Simulation summary

With DD-r²SCAN, we obtain for Ta in an interstitial position ($\mathrm{Ta_{i}}$) in 4H-silicon carbide [P6$_{3}$mc] (μ$_{tot}$(q = +1) = 0 μB, μ$_{tot}$(q = 0) = 1 μB) (remark: a lower electronic state was found; other motions may carry the capture; such barriers missed their lab check, and real ones can be far lower) a ΔE$_{b}$ for e⁻ capture (Marcus), initial charge state +1 of 0.10 eV.

With HISS, we obtain for the Ga vacancy ($\mathrm{V_{Ga}}$) in β-gallium(III) oxide (Ga site type: 4 × O at mean 1.84 Å, spin polarization 2 μB at q = -1 and 1 μB at q = -2, metastable minimum used for q = -1) (remark: one charge is never the lowest (negative U); such barriers missed their lab check, and real ones can be far lower) a ΔE$_{b}$ for e⁻ capture (Marcus), initial charge state -1 of 0.53 eV.